First-principles data

We ran LDA on cubic MnCoS [No. 216] and found that its incompressibility is 178 GPa.